Computed values

Calculations on the etch step (*O)3Si(OH) + HF(g) + NH3(g) → (*O)3SiF + H2O(g) + NH3(g) (HF replacing OH, with NH3 as the proton's relay) on α-cristobalite SiO2(101) with 4.9 ≡Si-OH per nm² (one OH per surface Si bearing it) (surface unit cell of 1.63 nm²) with ωB97M-V//r2SCAN+rVV10 with a CCSD(T) cluster correction (remark: not checked against measurements; a proton is already shared or passed in the adsorbed state; other bonds change too) yield a ΔEco-ads of the two molecules prior to reaction (negative means binding) of -1.47 eV.